{"compound": "LuInO₃", "space_group": "P6₃cm", "system": "(112̄0) surface plane", "method": "band alignment in G0W0 (on r2SCAN's bands)", "G₀W₀ ionization energy (IE) of the lowest-energy facet [eV]": 7.19, "G0W0 electron affinity [eV]": 3.40}
{"compound": "CsHgBr₂Cl", "space_group": "P4/mmm", "method": "r2SCAN", "atomic volume [Å^3/atom]": 33.5}